DFT results

clean Ru(0001) surface, surface Ru atom (bonded to 9 Ru, and to W of the adsorbate; 0.1 Å above the adsorbate-free surface's top heavy atom; one of 2 alike) beside the adsorbed product of the step WF4* → WF3* + F* (earlier: WF6 dissociates at its bond to F, then the fragment gives F to the face), surface coverage 0.99 nm⁻² by r2SCAN+rVV10 (remark: the product may have lower forms) → shortest bond length Ru-Ru 2.59 Å, longest bond length Ru-Ru 2.94 Å, bond length Ru-W (to the adsorbate) 2.37 Å